Calculated properties

Q: What does DFT (r2SCAN) give for Fe3 Sc2 V1 in P6$_{3}$/mmc?
A: The DOS at E$_{F}$ is 0.74 per eV per atom.

Q: What does r²SCAN+U give for Cu1 K2 O6 Pt2 in C2/m?
A: The magnitude of the Cu quadrupole coupling constant is 124 MHz and the frequency of the uppermost Cu NQR line is 62.5 MHz.

Q: What does DFT (r2SCAN) give for Ge3 Ir4 Mn1 Y2 in P$\bar{4}$m2?
A: The plasma energy is 2.18 eV, the root-mean-square Fermi velocity is 2.51 ×10⁵ m/s, the resistivity–mean free path product (ρλ) is 31.9 ×10⁻¹⁶ Ω m², the lowest Drude plasma frequency is 1.78 eV, the Drude plasma energy (maximum over directions) is 2.35 eV and the product of bulk resistivity and mean free path (ρ$_{0λ}$) along the optimal axis is 28.2 ×10⁻¹⁶ Ω m².

Q: What does DFT (r2SCAN) give for Al1 La6 Sn1 in P4/mmm?
A: The minimum lanthanum–aluminum bond distance d$_{min}$ is 3.53 angstrom, the nearest-neighbour spacing d(La–La) is 3.53 angstrom and the minimum lanthanum–tin bond distance d$_{min}$ is 3.55 angstrom.

Q: What does r²SCAN+U give for Cu$_{3}$(PO$_{4}$)$_{2}$·H$_{2}$O in C2/c?
A: The average Cu Bader charge is 1.33 e, the average H Bader charge is 0.65 e, the average P Bader charge is 3.88 e and the average O Bader charge is -1.45 e.

Task: estimate the r²SCAN+rVV10 result for Th4GeAsSe2 in P2/m.
Answer: unscreened free-carrier plasma energy ħω_p 4.91 eV, lowest-energy plasmon 13.45 eV, solar absorptance α$_{s}$ (opaque) 47 %, visible light transmittance of a 10 nm film 58 %, energy width ΔE of the hyperbolic window 0.00 eV and mean imaginary dielectric constant ε₂ due to interband transitions at wavelengths of 800 to 2500 nm 16

Q: What does r²SCAN+U+rVV10 give for Cl8 Cu1 Fe2 in C2/m?
A: The antiferromagnetic-to-paramagnetic transition temperature is 82 K, the magnetic transition temperature from mean-field theory (MFT) is 184 K, the Curie–Weiss temperature is -96 K, the spin-wave bandwidth is 125 meV, the maximum magnon velocity v$_{max}$ is 4.9 km/s and the spin-wave velocity along the slowest direction is 1.6 km/s.

Q: What does DFT (r2SCAN) give for Cu1 Mg2 Pt1 in Fm$\bar{3}$m?
A: The Pt 5d PDOS per atom integrated over occupied states is 9.5, the platinum 5d band centre (filled states only, Fermi level at zero) is -3.42 eV, the Cu 3d PDOS per atom integrated over occupied states is 9.9 and the copper 3d band centre (filled states only, Fermi level at zero) is -3.04 eV.